DFT (r2SCAN) gives Li substituting for Ca in Ba7Ca in Fm-3m (1 in 4) a unit cell dimension a of 12.64 Å, an average distance from the dopant site to its 12 nearest neighbors of 4.435 Å and a relative change in volume per atom of -0.499 %.

DFT (PBEsol) gives the (100) surface of Ti4MoN4 in I4/m (13.2 Å film) an E_vac − EF of 3.08 eV.

DFT (PBEsol) predicts that the (001) face of tetragonal scheelite LuNbO4 (8.1 Å film) has an E_surf of 0.95 J/m^2.

PET-OMat-S (machine-learned potential) predicts that the (010) face of AlBMn in C2/m, #12 (7.3 Å film) has an E_surf of 2.11 J/m^2.

DFT (PBEsol) predicts that neutral Ge_{i} in Ge2N8Si3Zr in Cc, #9 (28-atom cell, from the pure elements) has a defect formation enthalpy ΔHf of 2.96 eV.

DFT (PBEsol) gives Nb substituting for Ti in TiIrCo4 in F-43m (25% Nb) a unit cell dimension a of 6.567 Å, an average distance from the dopant site to its 16 nearest neighbors of 2.761 Å and a relative change in volume per atom of 0.423 %.

DFT-LDA predicts that the (100) face of ordered InP0.6Sb0.4 in C2, #5 (4.8 Å film) has an E_vac − EF of 4.23 eV.

DFT (PBEsol) predicts that a neutral O vacancy in La2BiO2 in I4/mmm (25-atom cell, from the pure elements) has a defect formation enthalpy ΔHf of 5.86 eV.

rMS-RPBEl predicts that the (100) surface of Al5NP3As in Imm2 (7.5 Å film) has an E_surf of 0.76 J/m^2.

OFR2 gives neutral H_{i} in AlAsIn2N2 in P3m1, #156 (24-atom cell, from the pure elements) (remark: doubtful: it includes the strain energy of another functional's geometry) a defect formation enthalpy ΔHf of 0.68 eV.

hybrid DFT (HSE06) predicts that the (11-20) face of AlCuSe2 in R3m, #160 (9.9 Å film) has a CBM depth below vacuum of 4.35 eV.

DFT-LDA gives neutral V_{Rh} in Au2Bi4Rh in C2/m, #12 (28-atom cell, from the pure elements) (remark: doubtful: it includes the strain energy of another functional's geometry) a defect formation enthalpy ΔHf of 0.49 eV.

DFT (PBEsol) predicts that Sb_{Al} in Al2NiO4 in I41/amd, #141 (1 in 8) has a unit cell dimension a of 5.808 Å, a cell length c of 8.138 Å, an average distance from the dopant site to its 6 nearest neighbors of 2.015 Å and a relative change in volume per atom of 4.411 %.

DFT (r2SCAN) gives RhZn7 in Fm-3m, #225 a N(E) within ~0.4 eV of EF of 0.326 states/eV per atom.

hybrid DFT (HSE06) predicts that the (100) face of CdLiPSe4 in I-4, #82 (9.3 Å film) has an E_surf of 0.21 J/m^2.

SG4 gives BiInS3 in Pnma, #62 an average high-frequency dielectric constant of 9.232 and a zero-frequency electronic refractive index (directional average) of 3.038.

OFR2 gives the (010) face of MgS3Zn2 in Imm2, #44 (5.8 Å film) (remark: doubtful: the result may owe much to the strain of another method's geometry) a CBM depth below vacuum of 3.51 eV.

rMS-RPBEl gives the (10-10) face of AlLa6Sb2 in P-62m, #189 (7.3 Å film) an E_vac − EF of 2.40 eV.

DFT (PBEsol) predicts that the (010) face of CuV3 in Cmmm, #65 (5.8 Å film) has an E_surf of 2.57 J/m^2.

DFT (PBEsol) predicts that Ba2O8SrV2 in R-3m, #166 has an average volume per atom of 15.1 Å³ per atom.

PBEsol+DMFT gives the (100) face of Co2NiSi2Ti in Pmn21, #31 (3.6 Å film) a highest long-lived on-site d-electron moment in the paramagnetic (PM) phase of 0.127 μB and a max. d-shell μ_inst of 1.595 μB.

DFT (r2SCAN) gives Bi_{Y} in pyrochlore O7V2Y2 (1 in 8) a N(E) within ~0.4 eV of EF of 0.203 states/eV per atom, a spin polarization ratio near the Fermi energy of 99.61 %, a net spin magnetization integrated over the cell of 8 μB and a largest atomic spin magnetic moment of 0.947 μB.

MACE-MPA-0 (machine-learned potential) predicts that Ba2NiPtGe6 in Amm2 has a formation energy per atom of -0.55 eV/atom.

DFT (PBEsol) predicts that Ni_{Co} (11-fold site) in As4CaCo6 in P-6m2, #187 (1 in 18) has a N(E) within ~0.4 eV of EF of 0.681 states/eV per atom.

r2SCAN+SOC predicts that In_{Sn} in Cu2HgSe2SnTe2 in C2, #5 (16.7% In) has a N(E) within ~0.4 eV of EF of 0.259 states/eV per atom.

BEEF-vdW predicts that a (010)-cut slab of Ag2Cu2O6Te (about 9 Å thick (on the ordered crystal's own axes)) (remark: not the ground state) has a net magnetic moment μ of 0.18 μB/atom.

HISS predicts that the (10-10) surface of Y3MnAl3Ge2 in P-62m (11.9 Å film) (remark: not the ground state) has a calculated energy gap of 0.00 eV.

r2SCAN+D3(BJ)-ATM gives the (100) face of NbPd8 in I4/mmm, #139 (16.5 Å film) a N(E) within ~0.2 eV of EF of 0.833 states/eV per atom.

HISS gives the (110) face of MnTa in Pm-3m, #221 (8.6 Å film) (remark: doubtful: it includes the strain energy of another functional's geometry) an E_surf of 2.34 J/m^2.

DFT (PBEsol) predicts that a (100) film of CaMgPd (about 14 Å thick) has an E_vac − EF of 3.83 eV.

DFT (r2SCAN) gives neutral Au_{i} in AuF4Sr in I4/mcm, #140 (24-atom cell) a largest host-atom relaxation distance of 2.269 Å.

MACE-MPA-0 (machine-learned potential) gives the (010) face of AgW7 in Cmmm, #65 (8.9 Å film) an E_surf of 2.73 J/m^2.